DFT results

hexagonal MgLaZn (P6̄2m, #189) / MACE-MPA-0 (machine-learned potential) / wavenumber of the lowest-lying optical phonon at the Brillouin zone centre (negative if imaginary) 61.05 cm^-1
YbGa2Al2 (I4/mmm), neutral Ga vacancy, 25-atom cell / SOGGA / near-Fermi-level density of states (DOS, window half-width ≈ 0.4 eV) 0.301 states/eV per atom
trigonal V₂W₃CN₄ (P3m1, #156), neutral vanadium on the W site (site 3 of 3), simulation box of 40 atoms / HISS (remark: doubtful: the average over energy may be far from the value at the Fermi level itself, and can even change the other way) / near-Fermi-level density of states (DOS, window half-width ≈ 0.4 eV) 0.307 states/eV per atom
Y4FeGe8 (Pmm2), Si substituting for Ge (site 1 of 8), 1 in 16 / r²SCAN+rVV10 (remark: doubtful: it includes the strain energy of another functional's geometry) / substitution energy E_sub 0.33 eV